Computed values

| Crystal | Case | Theory | Remark | Result |
|---|---|---|---|---|
| unfunctionalized (0001) face of hexagonal La<sub>2</sub>O<sub>3</sub> | surface O atom (bonded to 4 La; 1.1 Å below the adsorbate-free surface's top heavy atom) beside reacted EtSH (split into C2H5S (on La) and H (on O)), coverage 0.83 per nm² | HSE06 ΔSCF on r²SCAN+rVV10 geometries | its lab check passed, but had no case like this; other products may be lower; a little less sure, as it converged slowly | O 1s core-level binding energy (CLBE, from the surface's pre-adsorption vacuum level, aligned to one measured peak) 532.81 eV |
| hydroxylated monoclinic ZrO2(-111), with 4.5 bridging OH per nm² | surface O atom (bonded to H and Zr; accepting an H bond from N; 0.4 Å above the adsorbate-free surface's top heavy atom) beside intact adsorbed benzotriazole, coverage 0.75 per nm² | r²SCAN ΔSCF on r²SCAN+rVV10 geometries | its lab check passed, but had no case like this; at best metastable, as a reacted form is lower; a bond of the surface opens | O 1s core-level binding energy (CLBE, from the surface's pre-adsorption vacuum level, aligned to one measured peak) 535.99 eV; XPS chemical shift of O 1s from the substrate component 1.33 eV; O 1s initial-state shift vs. the substrate line 0.23 eV; final-state contribution to the O 1s core-level shift relative to the substrate peak 1.10 eV |
| bare anatase TiO2(101) | O atom (bonded to H and C, and to Ti of the surface; donating an H bond to O) of intact adsorbed acetylacetone (enol), coverage 0.86 per nm² | r²SCAN ΔSCF on r²SCAN+rVV10 geometries | - | O 1s core-level binding energy (CLBE, from the surface's pre-adsorption vacuum level, aligned to one measured peak) 539.29 eV; XPS chemical shift of O 1s from the substrate component 3.71 eV; O 1s initial-state shift vs. the substrate line 1.95 eV; final-state contribution to the O 1s core-level shift relative to the substrate peak 1.76 eV |
| bare MgO(100) | surface O atom (bonded to 4 Mg, and to Al of the adsorbate; 0.3 Å above the adsorbate-free surface's top heavy atom) beside the adsorbed product of the step AlMe3 → AlMe2* + Me*, coverage 0.71 per nm² | PBEsol ΔSCF on r²SCAN+rVV10 geometries | its lab check passed, but had no case like this; the product may have lower forms | O 1s core-level binding energy (CLBE, from the surface's pre-adsorption vacuum level, aligned to one measured peak) 534.59 eV; XPS chemical shift of O 1s from the substrate component 0.55 eV |
| wurtzite ZnO(10-10) fluorinated to 11.9 F/nm² | surface O atom (bonded to H and 3 Zn; donating an H bond to O; 1.8 Å below the adsorbate-free surface's top heavy atom) beside reacted acetylacetone (enol) (split into C5H7O2 (on Zn) and H (on O)), coverage 0.75 per nm² | r²SCAN ΔSCF on r²SCAN+rVV10 geometries | its lab check passed, but had no case like this; the surface is metastable, as it has a lower form; other products may be lower | O 1s core-level binding energy (CLBE, from the surface's pre-adsorption vacuum level, aligned to one measured peak) 538.48 eV; XPS chemical shift of O 1s from the substrate component 1.31 eV; O 1s initial-state shift vs. the substrate line 0.51 eV; final-state contribution to the O 1s core-level shift relative to the substrate peak 0.80 eV |
| bare m-HfO<sub>2</sub>(-111) surface | O atom (bonded to H and C, and to Hf of the surface; donating an H bond to O) of intact adsorbed CF3COOH, coverage 0.76 per nm² | PBEsol ΔSCF on r²SCAN+rVV10 geometries | its lab check passed, but had no case like this; at best metastable, as a reacted form is lower; a bond of the surface opens | O 1s core-level binding energy (CLBE, from the surface's pre-adsorption vacuum level, aligned to one measured peak) 538.09 eV; XPS chemical shift of O 1s from the substrate component 2.44 eV |
| Si(111), with one OH on each top Si atom | O atom (in Cl2MoO2; bonded to Mo; accepting an H bond from O) of reacted MoO2Cl2 (split into Cl2MoO (on O) and O (on Si)), coverage 0.87 per nm² | PBEsol ΔSCF on r²SCAN+rVV10 geometries | its lab check passed, but had no case like this; an idealized termination; other products may be lower; less sure, as electrons probably drifted into a level that the hole pulls down | O 1s core-level binding energy (CLBE, from the surface's pre-adsorption vacuum level, aligned to one measured peak) 535.40 eV |
| p(2×2)-O/Ir(111) (0.25 ML, fcc hollow) | surface O atom (bonded to 3 Ir, and to Al of the adsorbate; 0.1 Å above the adsorbate-free surface's top heavy atom) beside intact adsorbed AlMeCl2, coverage 0.98 per nm² | RPBE ΔSCF on r²SCAN+rVV10 geometries | its lab check passed, but had no case like this; at best metastable, as a reacted form is lower | E<sub>B</sub>(O 1s) (E<sub>F</sub> = 0, calibrated to one experimental line) 530.57 eV |
| uncovered (110) face of molybdenum | O atom (bonded to C, and to Mo of the surface) of intact adsorbed Cr(CO)6, coverage 0.89 per nm² | PBEsol ΔSCF on r²SCAN+rVV10 geometries | its lab check passed, but had no case like this | E<sub>B</sub>(O 1s) (E<sub>F</sub> = 0, calibrated to one experimental line) 530.72 eV |
| bare Cu(111) | O atom (in C10H14CuO4; bonded to C and Cu; one of 2 alike) of the adsorbed product of the step Cu(acac)2 → Cu(acac)* + acac*, coverage 1.14 per nm² | RPBE ΔSCF on r²SCAN+rVV10 geometries | its lab check passed, but had no case like this; the product may have lower forms | E<sub>B</sub>(O 1s) (E<sub>F</sub> = 0, calibrated to one experimental line) 530.88 eV |
| clean RuAl(110) surface | O atom (bonded to C; O-C 1.15 Å; one of 2 alike) of intact adsorbed dicobalt hexacarbonyl tert-butylacetylene, coverage 1.00 per nm² | RPBE ΔSCF on r²SCAN+rVV10 geometries | its lab check passed, but had no case like this; partly dissociated, with a bond stretched by over 18%; at best metastable, as a reacted form is lower; a charge-transfer final state, so the main line may lie higher | E<sub>B</sub>(O 1s) (E<sub>F</sub> = 0, calibrated to one experimental line) 532.15 eV |
| SiO<sub>2</sub>(101) (α-cristobalite, single SiOH: 4.9 nm⁻²) | surface O atom (bonded to Si, and to Mn of the adsorbate; accepting an H bond from O; 0.4 Å below the adsorbate-free surface's top heavy atom) beside the adsorbed product of the step O-H* + Mn(EtCp)2 → O-Mn(EtCp)* + EtCpH, coverage 0.61 per nm² | r²SCAN ΔSCF on r²SCAN+rVV10 geometries | its lab check passed, but had no case like this; the product may have lower forms | O 1s core-level binding energy (CLBE, from the surface's pre-adsorption vacuum level, aligned to one measured peak) 536.19 eV; XPS chemical shift of O 1s from the substrate component -1.79 eV; O 1s initial-state shift vs. the substrate line -1.12 eV; final-state contribution to the O 1s core-level shift relative to the substrate peak -0.67 eV |
| W(110) slab with a p(2×1) array of O adatoms in threefold-coordinated hollows (½ monolayer) | O atom (bonded to 3 W of the surface) of reacted HCOOH (split into CH2O (on W) and O (on W)), coverage 0.88 per nm² | r²SCAN ΔSCF on r²SCAN+rVV10 geometries | its lab check passed, but had no case like this; other products may be lower | E<sub>B</sub>(O 1s) (E<sub>F</sub> = 0, calibrated to one experimental line) 530.31 eV |
| bare alpha-Al<sub>2</sub>O<sub>3</sub> (1-102) | surface O atom (bonded to H and 3 Al; donating an H bond to O; 0.1 Å above the adsorbate-free surface's top heavy atom) beside reacted acetylacetone (enol) (split into C5H7O2 (on Al) and H (on O)), coverage 0.82 per nm² | PBEsol ΔSCF on r²SCAN+rVV10 geometries | other products may be lower | O 1s core-level binding energy (CLBE, from the surface's pre-adsorption vacuum level, aligned to one measured peak) 537.99 eV; XPS chemical shift of O 1s from the substrate component 1.86 eV |
| bare (11-20) face of 4H-SiC | O atom (bonded to H and C, and to Si of the surface) of intact adsorbed EtOH, coverage 0.93 per nm² | HSE06 ΔSCF on r²SCAN+rVV10 geometries | at best metastable, as a reacted form is lower | O 1s core-level binding energy (CLBE, from the surface's pre-adsorption vacuum level, aligned to one measured peak) 539.13 eV |
| clean GaAs(110) surface | O atom (bonded to Ru) of intact adsorbed RuO4, coverage 0.74 per nm² | HSE06 ΔSCF on r²SCAN+rVV10 geometries | its lab check passed, but had no case like this; partly dissociated, with a bond stretched by over 18%; a bond of the surface opens; less sure, as electrons probably drifted into a level that the hole pulls down | O 1s core-level binding energy (CLBE, from the surface's pre-adsorption vacuum level, aligned to one measured peak) 535.54 eV |
| uncovered (111) face of palladium | O atom (bonded to Ru, and to Pd of the surface; one of 3 alike) of intact adsorbed RuO4, coverage 0.95 per nm² | r²SCAN ΔSCF on r²SCAN+rVV10 geometries | its lab check passed, but had no case like this | E<sub>B</sub>(O 1s) (E<sub>F</sub> = 0, calibrated to one experimental line) 529.55 eV |
| bare Cu2O(111) | surface O atom (bonded to H and 3 Cu; donating an H bond to O, donating an H bond to S; 0.1 Å below the adsorbate-free surface's top heavy atom) beside reacted MeSO3H (split into CH3O3S (on Cu) and H (on O)), coverage 0.81 per nm² | PBEsol ΔSCF on r²SCAN+rVV10 geometries | its lab check passed, but had no case like this; another termination may be more stable; the surface is metastable, as it has a lower form; includes a rearrangement of the slab; other products may be lower | O 1s core-level binding energy (CLBE, from the surface's pre-adsorption vacuum level, aligned to one measured peak) 537.61 eV; XPS chemical shift of O 1s from the substrate component 1.60 eV |
| bare Ti(0001) | O atom (in CH3O; bonded to C, and to 3 Ti of the surface) of reacted MeOH (split into CH3O (on Ti) and H (on Ti)), coverage 0.84 per nm² | PBEsol ΔSCF on r²SCAN+rVV10 geometries | its lab check passed, but had no case like this; other products may be lower | E<sub>B</sub>(O 1s) (E<sub>F</sub> = 0, calibrated to one experimental line) 532.54 eV |
| p(2×2)-O/Pt(111) (0.25 ML, fcc hollow) | surface O atom (bonded to Pt, and to C of the adsorbate; 0.9 Å above the adsorbate-free surface's top heavy atom) beside reacted acetic acid (split into C2H3O (on O and Pt) and OH (on Pt)), coverage 0.94 per nm² | r²SCAN ΔSCF on r²SCAN+rVV10 geometries | other products may be lower | E<sub>B</sub>(O 1s) (E<sub>F</sub> = 0, calibrated to one experimental line) 530.80 eV |
| hydroxylated (010) face of beta-Ga<sub>2</sub>O<sub>3</sub> bearing 5.8 terminal and 5.8 bridging OH groups per square nanometer | surface O atom (bonded to H and 2 Ga, and to Zr of the adsorbate; donating an H bond to O; 1.7 Å below the adsorbate-free surface's top heavy atom) beside the adsorbed product of the step O-H* + Zr(NMe2)4 → O-Zr(NMe2)3* + HNMe2, coverage 0.73 per nm² | HSE06 ΔSCF on r²SCAN+rVV10 geometries | its lab check passed, but had no case like this; the product may have lower forms | O 1s core-level binding energy (CLBE, from the surface's pre-adsorption vacuum level, aligned to one measured peak) 537.31 eV; XPS chemical shift of O 1s from the substrate component 1.56 eV |
| bare Ru(0001) | O atom (bonded to C) of intact adsorbed COS, coverage 0.99 per nm² | r²SCAN ΔSCF on r²SCAN+rVV10 geometries | its lab check passed, but had no case like this; at best metastable, as a reacted form is lower | E<sub>B</sub>(O 1s) (E<sub>F</sub> = 0, calibrated to one experimental line) 532.82 eV |
| bare cubic TaN(100), distorted | O atom (bonded to C; one of 2 alike) of intact adsorbed W(CO)6, coverage 0.65 per nm² | r²SCAN ΔSCF on r²SCAN+rVV10 geometries | its lab check passed, but had no case like this; the thin slab distorts; the surface is metastable, as it has a lower form; a lower magnetic state wasn't used; the slab is probably too thin, so it may be 0.4 eV off; a charge-transfer final state, so the main line may lie higher | E<sub>B</sub>(O 1s) (E<sub>F</sub> = 0, calibrated to one experimental line) 532.89 eV |